DFT results

[rev-vdW-DF2] (0001) surface of β-Si3N4 bearing 6.0 NH2 and 6.0 NH per square nanometer, band of the antisymmetric Si-O stretch of O bonded to C and Si (one mode per cell) at the reacting site after the step N-H* + SiPh(OMe)3 → N-SiPh(OMe)2* + MeOH, computational cell 1.5 nm² in area (remark: such values missed their lab check in r2SCAN+rVV10; the product may have lower forms): ω_harm = 792 1/cm
[r2SCAN+rVV10] AlEt3 adsorbed on hydroxylated monoclinic HfO2(001), with 7.6 bridging OH per nm², molecular adsorption, coverage 0.95 nm⁻²: sum of the net atomic Bader charges over the adsorbate = 0.07 e, adsorption-induced vacuum level shift = 0.28 eV
[HSE06-D3//r2SCAN+rVV10] AlEt3 adsorbed on bare bixbyite Y2O3(111), molecular adsorption, coverage 0.52 nm⁻² (remark: not checked against measurements; counts from the monomer, though the vapour can be largely dimers): energy of adsorption, negative when adsorption is favorable = -3.53 eV
[harmonic transition-state theory on rev-vdW-DF2] reaction AlCpI2* → AlCpI* + I* on Al/Cu-terminated η2-CuAl(001) (axes b < c < a) (remark: this method missed its lab check on barriers; an adsorbate's ring lies on the surface, and has nearly left its metal; the barrier may be too low, as DFT didn't follow the whole path): log10 kf(200 °C) in s⁻¹ = 10.0, log10 kf(300 °C) in s⁻¹ = 10.8, log10 kf(400 °C) in s⁻¹ = 11.4
[r2SCAN] Cu (space group Fm-3m), pair of substitutional Ru and Ti atoms on the Cu sublattice, supercell size: 108 sites (remark: not checked against measurements; the interaction reaches far, so further shells and periodic images may matter; only an order of magnitude, with no vibrational entropy): common logarithm of the equilibrium pair formation constant at 100 °C (pairs over the product of unbound solutes, each normalised per host atom, at infinite dilution) = 12.0, common logarithm of the equilibrium pair formation constant at 400 °C (pairs over the product of unbound solutes, each normalised per host atom, at infinite dilution) = 7.1
[r2SCAN+rVV10] a 2-atom Fe cluster on monolayer WS2, lowest heaped or upright form: closest Fe···Fe contact within the cluster = 2.18 Å, min. distance to a surface sulfur atom = 2.22 Å, Q_Bader of the cluster = 0.53 e, μ_spin(cluster), Hirshfeld = 6.1 μ_B, binding energy of the cluster to the surface, relative to the free cluster in the same frozen geometry (positive if bound) = 1.82 eV
[TASK] substitutional N on the Si site near the Si(001) surface covered with HfO2, 1.8 Å deep in Si, interface 1, top HfO2/Si(001) interface (remark: one site in one model; a metastable level in HSE06; includes a wider rearrangement of the stack; its rebonding leaves an atom further out short of a bond; the same calculation in HSE06 missed its lab check): -2/-3 trap level above the silicon valence band edge = 0.32 eV
[LAK ΔSCF on r2SCAN geometries] TiN(001)/m-ZrO2(010)/TiN(001) stack with 5.5 extra O atoms per nm², Ti atom (bonded to 1 O at 1.96 Å, 5 N at 2.02 to 2.35 Å and 1 F at 2.08 Å; bonded to the added F; in the electrode's outer plane) at F on O's site (2.0 Å into the monoclinic ZrO2(010) from the electrode's outer plane) in a stack (remark: atoms' shifts narrowly missed their lab check; one small model of the interface): change in the same atom's Ti 2p binding energy on introducing the defect = -0.26 eV
[LC-ωPBE-D3(BJ)/SMD//B3LYP-D4] the aqueous cleavage of the Si-Si bond of Si(OH)3-SiH2F (a cluster model of silicon) by OH⁻, 3 further explicit waters, etchant at 1 mol/L, associative path (remark: this method missed its lab check; the change with temperature is unreliable): log₁₀(k_TST/s⁻¹) per bond (80 °C, [etchant] = 1 M) = 5.0
[HSE06] ordered In0.25Al0.75P (space group P-43m), Re atom occupying an In lattice site (Re_In), ordered alloy (remark: spin-orbit coupling matters here, and is left out; less sure for a partly filled d or f shell; a charge may not be stable; the host's gap may be too narrow): (+2/+1) charge transition level above the VBM = 0.28 eV, (+2/+1) charge transition level below the CBM = 2.12 eV
[rev-vdW-DF2//r2SCAN+rVV10] initially bare Ag(111), after adsorbing 3.5 O per nm², reaction O(g) → O(surface), 0.86 nm² cell (remark: r2SCAN+rVV10 missed its lab check): average ΔE of reaction over the coverage range from zero to the present coverage = -3.57 eV
[r2SCAN+rVV10] tetragonal (P42/nmc) phase of HfO2 doped with Tb on 6.25% of cation sites, with 1.56% of the O sites vacant for charge compensation, cell and ions relaxed to zero stress, single Hf30Tb2O63 SQS cell: mean Bader charge on Tb atoms = 2.22 e, mean Bader charge on Hf atoms = 2.74 e, mean Bader charge on O atoms = -1.37 e